DFT results

monoclinic ordered K0.5Li0.5FeI4 (C2/m, no. 12) by r²SCAN+U+rVV10 -> formation energy per atom -0.65 eV/atom
orthorhombic AlCr5V6 (Immm, no. 71) by DFT (r2SCAN) -> volume per atom 12.9 Å³ per atom
Sr2RhPtIn4 (Amm2) by DFT (r2SCAN) -> volume per atom 24.4 Å³ per atom
orthorhombic BC4Ca5Cl3 (Cmcm, no. 63) by DFT (r2SCAN) -> E(VB) − E(VB−1) 0.00 eV
tetragonal Ga8Mn4Y (I4/mmm, no. 139) by DFT (r2SCAN) -> volume per atom 15.9 Å³ per atom
orthorhombic Mn2PdPt5 (Pbam, no. 55) by DFT (r2SCAN) -> magnetic moment at the Mn site 4.07 μ_B, magnetic moment at the Pd site 0.24 μ_B
triclinic CGd2O7Si (P-1, no. 2) by DFT (r2SCAN) -> stiffness coefficient c45 14.3 GPa, stiffness coefficient c46 3.6 GPa, stiffness coefficient c56 2.2 GPa
trigonal Be2K3O6Pa (P-3m1, no. 164) by DFT (r2SCAN) -> number of electrons in occupied 3p states per K atom 5.9, band center ε_3p − E_VBM of occupied K states -12.47 eV, number of electrons in occupied 6d states per Pa atom 1.7, band center ε_6d − E_VBM of occupied Pa states -2.86 eV, number of electrons in occupied 5f states per Pa atom 1.5, band center ε_5f − E_VBM of occupied Pa states -1.73 eV
UO2(SeO4) (P21/c) by r²SCAN+SOC -> valence-band spin splitting 0.00 meV, α (VB spin splitting) 0.00 eV Å, spin splitting of the conduction band 0.00 meV, spin-splitting parameter α of the conduction band 0.00 eV Å
tetragonal ThOS (thorium oxysulfide) (P4/nmm, no. 129) by DFT (r2SCAN) -> E(VB) − E(VB−1) 0.00 eV
RbTl2VBr6 (R-3) by r²SCAN+U+rVV10 -> magnetization M 0.20 μB/atom
rhombohedral ordered Rb0.375K0.5Na0.125Br (R-3m, no. 166) by r²SCAN+rVV10 -> electron effective mass m* 0.39 m_e
rhombohedral Al3Hf2W (R-3m, no. 166) by DFT (r2SCAN) (remark: metallic, and in good metals electrons carry most of the heat) -> electronic thermal conductivity LσT at 300 K (Wiedemann–Franz) 24 W/m·K, B/G ratio 1.45, longitudinal acoustic velocity 5.48 km s⁻¹, v_t 3.28 km s⁻¹, mean sound speed 3.63 km s⁻¹, Debye temperature T_D 417 K, minimum lattice thermal conductivity 1.0 W/m·K
Ba2Cu(OH)6 (P21/c) by r²SCAN+U -> distance between the nearest oxygen and hydrogen atoms 0.97 Å, distance between the nearest copper and oxygen atoms 1.96 Å, distance between the nearest barium and oxygen atoms 2.66 Å
monoclinic BiHoI6 (C2, no. 5) by hybrid DFT (HSE06) (remark: 4f levels left out) -> calculated minimum direct band gap 3.68 eV
triclinic Ag5Au5In (P-1, no. 2) by DFT (r2SCAN) -> number of electrons in occupied 4d states per Ag atom 9.9, normalized first moment of the occupied Ag 4d projected density of states about E_F -4.70 eV, number of electrons in occupied 5d states per Au atom 9.8, normalized first moment of the occupied Au 5d projected density of states about E_F -4.27 eV, number of electrons in occupied 5s states per In atom 1.4, normalized first moment of the occupied In 5s projected density of states about E_F -5.83 eV
tetragonal Cu2F2SSr2Te (P4mm, no. 99) by r²SCAN shifted to the HSE06 gap -> index of refraction at 589 nm for light polarized perpendicular to the c-axis 2.59, refractive index n_c at 589 nm 2.40
orthorhombic AgIrLa2Mg4 (Amm2, no. 38) by DFT (r2SCAN) -> unscreened plasma frequency 2.83 eV, root-mean-square Fermi velocity 3.83 ×10⁵ m/s, ρ_0 × λ 25.7 ×10⁻¹⁶ Ω m², lowest plasma frequency ω_p 1.74 eV, ω_p,max 3.93 eV, product of bulk resistivity and mean free path (ρ_0λ) along the optimal axis 14.1 ×10⁻¹⁶ Ω m²
triclinic C13H19F2NO5 (P-1, no. 2) by r²SCAN+rVV10 -> convex hull distance ΔE_hull 190 meV atom⁻¹, E_coh 4.61 eV/atom, mass density 1.43 g/cc
rhombohedral AsGe3Sc8Te4 (R-3m, no. 166) by DFT (r2SCAN) -> magnitude of the As quadrupole coupling constant 1.49 MHz, highest-frequency As NQR line 0.744 MHz
monoclinic FeInSc4 (C2/c, no. 15) by DFT (r2SCAN) -> magnetic polarization J 0.086 T, spin polarization P at the Fermi energy 6 %
tetragonal F13H4PSr2 (P4122, no. 91) by DFT (r2SCAN) -> mean net atomic charge of Sr from Bader analysis 1.77 e, mean net atomic charge of P from Bader analysis 4.01 e, mean net atomic charge of H from Bader analysis 0.75 e, mean net atomic charge of F from Bader analysis -0.81 e
tetragonal Au4CaGa3Sr2 (P-4m2, no. 115) by DFT (r2SCAN) -> density of states at the Fermi level 0.48 per eV per atom
orthorhombic Ga2La5Te2 (Cmce, no. 64) by r²SCAN+rVV10 -> La 5d contribution to N(E_F) in states per eV per La atom 0.79, La 4f contribution to N(E_F) in states per eV per La atom 0.067, Ga 4s contribution to N(E_F) in states per eV per Ga atom 0.007, Ga 4p contribution to N(E_F) in states per eV per Ga atom 0.17, Te 5s contribution to N(E_F) in states per eV per Te atom 0.007, Te 5p contribution to N(E_F) in states per eV per Te atom 0.058
tetragonal NbPd14Zn (P4/mmm, no. 123) by DFT (r2SCAN) -> Re(ε) at 633 nm -16, ε_2 at 633 nm 27
Mg3Pd12Au (P4/mmm) by DFT (r2SCAN) -> number of electrons in occupied 4d states per Pd atom 9.4, normalized first moment of the occupied Pd 4d projected density of states about E_F -2.50 eV, number of electrons in occupied 5d states per Au atom 9.7, normalized first moment of the occupied Au 5d projected density of states about E_F -4.15 eV
tetragonal MnPt2Zn (P4/mmm, no. 123) by DFT (r2SCAN) -> number of electrons in occupied 3d states per Mn atom 5.5, normalized first moment of the occupied Mn 3d projected density of states about E_F -2.99 eV, number of electrons in occupied 5d states per Pt atom 9.2, normalized first moment of the occupied Pt 5d projected density of states about E_F -3.49 eV, number of electrons in occupied 3d states per Zn atom 10, normalized first moment of the occupied Zn 3d projected density of states about E_F -7.39 eV
tetragonal Cu2MnRh (P4/mmm, no. 123) by DFT (r2SCAN) -> volume per atom 12.8 Å³ per atom
triclinic C11H12O2 (P-1, no. 2) by r²SCAN+rVV10 -> E(VB) − E(VB−1) 0.29 eV
triclinic EuNa3Nb2O12Ti2 (P1, no. 1) by r²SCAN shifted to the HSE06 gap -> long-wavelength refractive index 2.09, optical permittivity ε_opt 4.36, real refractive index (589 nm) 2.15, birefringence in the long-wavelength limit 0.069, Δn(589 nm) 0.078, reciprocal dispersive power 23
Cu2ZrSe2S (C2/m) by DFT (r2SCAN) -> electron effective mass m* 0.69 m_e
monoclinic BaF5La (C2/c, no. 15) by DFT (r2SCAN) -> number of electrons in occupied 5p states per Ba atom 5.9, band center ε_5p − E_VBM of occupied Ba states -8.30 eV, number of electrons in occupied 5d states per La atom 0.9, band center ε_5d − E_VBM of occupied La states -1.73 eV, number of electrons in occupied 4f states per La atom 0.2, band center ε_4f − E_VBM of occupied La states -0.97 eV